Computed values

DFT-HSE06 gives a Zn–Li defect pair (Zn<sub>Ga</sub>–Li<sub>Ga</sub>) in wurtzite GaN (P6<sub>3</sub>mc) (total spin moment of 1 μB in the -2 charge state and 0 μB in the -3 charge state) (remark: the pair isn't bound at some charges; such barriers missed their lab check, and real ones can be far lower) a classical electron-capture energy barrier from the crossing of the configuration-coordinate curves, initial charge -2 of 0.07 eV, a Marcus electron-capture barrier, q = -2 of 0.11 eV and a Marcus barrier height for hole trapping at the defect with charge -3 of 0.65 eV.
DFT-r2SCAN predicts that a H–vacancy defect pair (H<sub>i</sub>–V<sub>O</sub>) in hafnon (HfSiO<sub>4</sub>) (charge -2, C1 symmetry, local vibrational mode: the only one) has a fractional contribution of the defect's hydrogen atom to the kinetic energy of the mode of 0.99 and a tilt of the defect H atom's oscillation direction away from the c-axis of 75 degrees.
ωB97M-V/SMD//B3LYP-D4 gives the attack of OH⁻ on Si(OH)<sub>3</sub>-OSn(OH)<sub>3</sub> (a cluster representing tin silicate) that breaks the Si–O bond in water (3 extra explicit H2O, [etchant] = 1 M, associative pathway) (remark: this method missed its lab check; the metal has fewer neighbors than in many solids, so may react far more easily than its film; the metal may hold too few waters; forms with a further bridge, which can be much lower, were left out) a ΔE‡_elec(gas) contribution to ΔG‡ (25 °C) of 76.8 kJ/mol, a solvation part of ΔG<sub>act</sub> (continuum model, T = 25 °C) of -6.7 kJ/mol, a ZPE contribution to ΔG‡ at 25 °C of -5.3 kJ/mol, a thermal enthalpy component of the free energy barrier at 25 °C of -4.8 kJ/mol and an entropic component of the activation free energy (−TΔS, 25 °C) of 12.2 kJ/mol.
transition-state theory with Eckart tunneling on ωB97M-V//ωB97X-D3(BJ) predicts that the vapor-phase conversion of NiCl<sub>2</sub> into NiH(CH<sub>3</sub>)Cl<sub>2</sub> via CH<sub>4</sub> oxidative addition (remark: this method missed its lab check on rates; needs a change of spin, so may be far slower; may be far slower at low pressure; a path in another spin may be far faster) has a log10 of the high-pressure-limit rate constant (cm³ molecule⁻¹ s⁻¹) for the triplet pathway at 100 °C of -50.0, a log10 of the high-pressure-limit rate constant (cm³ molecule⁻¹ s⁻¹) for the triplet pathway at 200 °C of -41.5, a log10 of the high-pressure-limit rate constant (cm³ molecule⁻¹ s⁻¹) for the triplet pathway at 300 °C of -35.9 and a log10 of the high-pressure-limit rate constant (cm³ molecule⁻¹ s⁻¹) for the triplet pathway at 400 °C of -31.9.
r²SCAN+rVV10 gives a free-standing (-111) film of 6 cation layers cut from monoclinic (P21/c) Hf0.5Zr0.5O2 (Hf and Zr in alternate planes, with 2 H2O taken up on each face, doped with 1 Sr for Hf and 1 O vacancy per 44 Å² cell, dopants in the second cation layer at the face with the higher vacuum level before doping) (remark: not checked against measurements; sensitive to the arrangement of H) a ΔE<sub>vac</sub>(doped) − ΔE<sub>vac</sub>(undoped), both taken as the originally higher-E<sub>vac</sub> face minus the originally lower one of -0.64 eV.
r²SCAN ΔSCF on r²SCAN+rVV10 geometries gives a surface O atom (bonded to H and 2 La, and to Al of the adsorbate; donating an H bond to O; 0.1 Å above the adsorbate-free surface's top heavy atom) beside the adsorbed product of the step O-AlMe(OiPr)* + H2O → O-Al(OH)(OiPr)* + CH4 (earlier: AlMe2(OiPr) monomer binds at O-H and loses Me as CH4) on (0001) face of hexagonal-phase La<sub>2</sub>O<sub>3</sub> after hydroxylation, with OH at an areal density of 10.0 nm⁻² (adsorbed at a surface density of 0.83 × 10¹⁴ per cm²) (remark: its lab check passed, but had no case like this; one of several forms of this termination; the surface is metastable, as it has a lower form; the substrate's O line converged slowly; the product may have lower forms; a little less sure, as it converged slowly) a ΔE<sub>B</sub>(O 1s) relative to the substrate line of 3.22 eV and an O 1s core-level shift from the substrate line (final-state part only) of 1.58 eV.
r²SCAN+rVV10 gives the reaction Ta-O + CH3OH → Ta-OCH3 + H-O of one molecule with one Ta-O bond in glassy Ta<sub>2</sub>O<sub>5</sub> (transition state for attack on a representative 1.84 Å Ta–O bond, attacked Ta coordinated by 6 O, leaving O by 2 Ta at 145° to that bond) (remark: a learned potential made the glass; other bonds change too; the attacked bond doesn't fully break; a higher saddle may lie on the way; the search may have missed a lower form) a q<sub>Bader</sub>(attacked Ta) of 2.95 e, an atoms-in-molecules (AIM) net charge of the leaving oxygen of -1.27 e, a Bader charge q of the O from the incoming molecule of -1.18 e and a partial charge (Bader) on the transferred H of 0.63 e.
DFT-r2SCAN predicts that Si replacing Al (Si<sub>Al</sub>) in ordered In<sub>0.25</sub>Al<sub>0.75</sub>P (P-43m) (alloy with an ordered atomic arrangement) has a QTAIM charge of the Si atom with the defect in the +1 charge state of 2.01 e.
HSE06 on r²SCAN geometries predicts that a Zn atom (bonded to 4 O at 1.93 to 2.08 Å) in non-crystalline In-Zn oxide of metal composition In:Zn = 1:3 (non-defective cell, melt-quench realization 5) (remark: such values missed their lab check; a learned potential made the glass) has a ⁶⁷Zn quadrupolar coupling constant C_Q of 33.3 MHz.
DFT-r2SCAN gives (Li, Hf)-codoped w-AlN with Li on 2.08% and Hf on 4.17% of cation sites (fully relaxed, one Al<sub>45</sub>Hf<sub>2</sub>LiN<sub>48</sub> SQS, uniform switching through the layered hexagonal (P6_3/mmc) structure) (remark: not checked against measurements) a switching barrier E<sub>b</sub> of 190.5 meV per formula unit, an energy of the switched state referenced to the as-built state, dopants staying on the same sites of -2.0 meV per formula unit and a c-axis spontaneous polarization, half the polarization change on switching of 131.1 μC/cm2.
DFT-r2SCAN gives an In atom (neighbours O at 2.15, 2.18, 2.20 and 2.33 Å; H at 1.74 Å; nearest metal Zn at 3.33 Å; 1.74 Å from the defect) at interstitial H (charge -1; as H on metal; nearest metals In at 1.7 Å, Zn at 2.2 Å, Ga at 3.0 Å, In at 3.1 Å and In at 3.5 Å) in a-In–Ga–Zn–O with cation ratio In:Ga:Zn = 10:1:1 (remark: such values missed their lab check, which had only other elements; a learned potential made the glass; usually not the lowest form at this charge; includes a lasting rearrangement of the glass) a ¹¹⁵In C_Q of -309 MHz and an EFG asymmetry parameter η of 0.35.
DFT-r2SCAN predicts that an extra cadmium atom in porous organosilicate glass (SiCOH) with a 2:3 methyl-to-Si ratio (charge: 0, configurational average over supercells) (remark: the glass is a bond-switching model) has a Bader charge of Cd at the start of migration of 0.07 e, a total magnetisation at the starting point of the migration path of 0.0 Bohr magnetons, a closest-atom distance from Cd at the starting site for migration of 3.31 angstrom and a distortion energy of the amorphous matrix in the initial state of migration of 0.00 eV.
DFT-r2SCAN predicts that vacancy-mediated Ge diffusion in RuSi (Pm-3m) (substitutional on the Si site, paired with V_Si) (remark: not checked against measurements; activation energies built on it missed their lab check) has an E<sub>m</sub> (3D) of 1.91 eV and a highest saddle-point energy for solute jumps, relative to the most stable solute–vacancy pair of 1.84 eV.
HSE06 on r²SCAN geometries predicts that a Zn atom (bonded to 4 O at 1.95 to 2.02 Å) in non-crystalline Ga-Zn oxide of metal composition Ga:Zn = 1:5 (non-defective cell, melt-quench realization 4) (remark: such values missed their lab check; a learned potential made the glass) has a ⁶⁷Zn quadrupolar coupling constant C_Q of 16.3 MHz.
HISS gives a vacancy–N defect pair (V<sub>Si</sub>–N<sub>C</sub>) in 4H-SiC (hexagonal C site plus cubic (k) Si site, M(q = 0) = 1 μ_B, M(q = -1) = 2 μ_B) (remark: may be a broken-symmetry spin state; such values missed their lab check) a vertical emission energy for radiative capture of an electron by the defect in charge state 0 of 1.43 eV, a vertical photoionization energy for electron emission from charge state -1 of 2.15 eV, a vertical transition energy for radiative hole capture, initial charge state -1 of 1.53 eV and an optical ionization energy (vertical) for hole detrapping from charge 0 of 2.25 eV.
detailed balance with unit sticking on RPBE//rev-vdW-DF2 gives AlCpCl2 adsorbed on Al-terminated NiAl(100) (remark: the same calculation in rev-vdW-DF2 missed its lab check on binding energies; an adsorbate's ring lies on the surface, and has nearly left its metal; some starts fell apart, so it may be short-lived) a log₁₀ of the desorption rate coefficient in s⁻¹ at 200 °C of 0.6, a log₁₀ of the desorption rate coefficient in s⁻¹ at 300 °C of 3.8 and a log₁₀ of the desorption rate coefficient in s⁻¹ at 400 °C of 6.0.
HSE06 on r²SCAN geometries gives Co_i in amorphous In<sub>2</sub>O<sub>3</sub> (Fermi level in the centre of the gap) (remark: not checked against measurements; a learned potential made the glass) a ground-state charge state of 3 e.
DFT-r2SCAN gives a Ge dangling bond (backed by two O and one Ge) with P in place of the Ge near the interface of GeO2 on Ge(001) (model 2) (distance from interface 1 into the amorphous GeO<sub>2</sub>: 1.2 Å) (remark: one site in one model; shallow levels aren't counted) a charge state stable for all Fermi levels in the Ge band gap of 0.00 e.
HSE06 ΔSCF gives a Hf atom (bonded to 1 H at 1.98 Å and 5 O at 2.00 to 2.16 Å; bonded to the added H; 0.9 Å into the amorphous HfO2 from the interface) at interstitial H (charge -1; 2.3 Å into the amorphous HfO2 from the interface) in a stack of non-crystalline HfO<sub>2</sub> layer over a non-crystalline Al<sub>2</sub>O<sub>3</sub> underlayer (remark: atoms' shifts narrowly missed their lab check; one small model of the interface; the frozen core made Hf's shifts 21% too large in test molecules) a Hf 4f binding energy shift relative to the average inside the defect-free amorphous HfO<sub>2</sub> of -0.56 eV.
r²SCAN+rVV10 gives Co_4/Si(100)-p(2×2), clean, asymmetric dimers (most favorable adsorption geometry found, cluster unreacted with the surface) (remark: this method missed its lab check; an atom lies within the surface; the intact adatom is only metastable; rests on an intact structure that is metastable against reacting with the surface; its magnetic state differs between methods; the flat form isn't level) a cluster binding energy per atom vs. separated adatoms on the surface (positive = bound) of 0.49 eV and a detachment energy of one atom to an isolated adatom of 1.59 eV.
HSE06 ΔSCF on r²SCAN+rVV10 geometries predicts that an In atom (in C5H13InNO; bonded to C and O, and to 2 O of the surface) of the adsorbed product of the step O-InMe(dmp)* + H2O → O-In(OH)(dmp)* + CH4 (earlier: InMe2(dmp) binds at O-H and loses Me as CH4; dmp = 3-dimethylaminopropyl) on hydroxylated wurtzite ZnO(0001) with a bridging OH density of 5.6 × 10¹⁴ cm⁻² (adsorbed at a surface density of 0.92 × 10¹⁴ per cm²) (remark: its lab check passed, but had no case like this; the slab has an unscreened polarization field; the slab's own field lowers the top's lines by roughly 0.2 eV against the substrate's; its calibration, in a metal, may not carry over; the product may have lower forms) has a binding energy E<sub>b</sub> of the indium 3d5/2 level with respect to the vacuum level of the surface without adsorbates (calibrated to one measured line) of 447.43 eV.
RPBE on r²SCAN geometries predicts that one impact of a neutral 25 eV Xe atom on a-SiO<sub>2</sub> bearing 4.1 Si–CH<sub>3</sub> groups per nm² (normal incidence, aimed 0.1 Å from the highest Si atom, on a line passing 1.28 Å from H 1.7 Å above the top and 1.40 Å from C 0.8 Å above the top, slab at 0 K) (remark: not checked against measurements; one trajectory, not a mean; a learned potential made the glass; too near zero to tell its sign) has a net energy change of the relaxed slab plus any departed species at rest, relative to the pristine slab and the free projectile of -0.25 eV.
DFT-PBEsol predicts that Ag on Nb's site at the 1/2⟨111⟩ edge dislocation in Nb (Im-3m) (dislocation with b = 1/2⟨111⟩ lying along ⟨112⟩ in the (110) slip plane, defect–image distance 8.0 Å along the line) has a distance r from the core center, most stable site of 0.8 angstrom.
r²SCAN on r²SCAN+rVV10 geometries gives a surface O atom (bonded to 3 Hf, and to B of the adsorbate; 3.0 Å below the adsorbate-free surface's top heavy atom) beside intact adsorbed BCl3 on a-HfO<sub>2</sub> with F coverage of 6.7 nm⁻² (adsorbed at a surface density of 0.84 × 10¹⁴ per cm²) (remark: one small patch, and a learned potential made the glass; the surface is metastable, as it has a lower form) a Bader effective charge of oxygen in the ground state of -1.51 e and a final-state Bader charge of O, including the core-hole charge of -0.91 e.
HSE06 on r²SCAN geometries predicts that a Zn atom (bonded to 4 O; 3.13 Å from the defect) at an O vacancy holding one H (charge +1; as H on metal; the missing O was bonded to 1 In, 1 Ga and 1 Zn; nearest metals Ga at 2.1 Å, Zn at 2.1 Å, In at 2.7 Å, Ga at 2.7 Å and Zn at 3.1 Å) in a-In–Ga–Zn–O with cation ratio In:Ga:Zn = 1:4:1 (remark: such values missed their lab check; a learned potential made the glass) has a ⁶⁷Zn quadrupolar coupling constant C_Q of -18.9 MHz.
PBEsol ΔSCF on r²SCAN+rVV10 geometries predicts that an Al atom (in C2H6Al; bonded to 2 C, and to 4 Cu of the surface) of the adsorbed product of the step AlMe3 → AlMe2* + Me* on pristine copper (100) substrate (adsorbed at a surface density of 0.99 × 10¹⁴ per cm²) (remark: not checked against measurements; the product may have lower forms) has a core-level Al 2p3/2 binding-energy shift (relative to Al bonded to 3 C in gaseous AlMe3, after adding the adsorbate-free surface's work function) of -2.24 eV.
PBEsol ΔSCF on r²SCAN geometries gives an Al atom (bonded to 3 O at 1.85 to 1.90 Å and 1 Ta at 2.71 Å; 2.4 Å into the amorphous Al2O3 from the electrode's outer plane) in a stack of amorphous Al2O3 between TaN(001) electrodes (remark: atoms' shifts narrowly missed their lab check; one small model of the interface; the stack has a lower, rebuilt form; the oxide's binding energies are probably too high) an Al 2p BE (vs. E<sub>F</sub>, calibrated to one measured line) of 74.78 eV.
DFT-PBEsol predicts that the band of the bend of CH bonded to two C and Ir (the 2nd highest in wavenumber of 5 such; one mode per cell) at the reacting site after the step RuCp2 → Ru(C5H5)* + C5H5* on pristine Ir(111) slab (A<sub>cell</sub> = 1.0 nm²) (remark: such values missed their lab check in r2SCAN+rVV10; the product may have lower forms) has a harmonic wavenumber of 1200 cm⁻¹.
PBEsol with a finer k-mesh on r²SCAN+rVV10 geometries gives a polar o-phase (Pca21) Hf<sub>0.5</sub>Zr<sub>0.5</sub>O<sub>2</sub> (111) layer between two grounded Ir (111) contacts (6 cation planes thick, ordered alloy, fcc Ir strained to fit the film, abrupt single-domain model, polarization counted from cubic fluorite, polarized from bottom to top, with one O vacancy just above cation plane 5 from the bottom (by its place in the cubic fluorite), on a site that is threefold in the bulk, one per 45 Å², neutral cell) (remark: not checked against measurements; the vacancy moved to another sort of site, and these values are for that one) an uncorrected vacancy formation energy referenced to O<sub>2</sub> at 0 K of 3.10 eV.
r²SCAN + one-dimensional multiphonon theory with HSE06 coupling gives Rh replacing Ge (Rh<sub>Ge</sub>) in rutile GeO<sub>2</sub> (total spin moment of 1 μB in the 0 charge state and 0 μB in the -1 charge state) (remark: other routes probably dominate; such values missed their lab check badly, and real capture can be far faster) an electron-capture cross section of the 0 charge state at room temperature, direct multiphonon process of 2.4e-24 cm² and a direct MPE hole capture cross section at room temperature (initial charge -1) of 2.1e-15 cm².
DFT-HSE06 predicts that a Ge–Ge defect pair (Ge<sub>Al</sub>–Ge<sub>Al</sub>) in α-Al<sub>2</sub>O<sub>3</sub> (charge +1, spin 1/2, about C3 symmetry, nucleus: Al with 6 O at 1.83 to 2.00 Å, 3.4 Å from the atom with the most spin, mean of 3 alike) (remark: this charge is never the stable one; the sign means little, as η is near 1) has a ²⁷Al quadrupolar coupling constant of -2.98 MHz and an EFG asymmetry parameter η of 0.92.
r²SCAN+rVV10 predicts that a HfS<sub>2</sub>-supported PtSSe layer (S-Pt-Se bottom to top) in AbC AbC registry (bottom-up stacking notation, uppercase anions, strained into a commensurate 1×1 cell) (remark: not checked against measurements) has a vertical separation between the closest atomic planes of neighboring layers of 2.918 angstrom, an electrostatic potential of the top vacuum region relative to the bottom one of 599.6 mV, an in-plane rigid-layer mode frequency of 18.3 cm⁻¹, an out-of-plane rigid-layer mode frequency of 29.0 cm⁻¹ and a bottom-to-top interlayer electron transfer Δn of 4.36 ×10¹² cm⁻².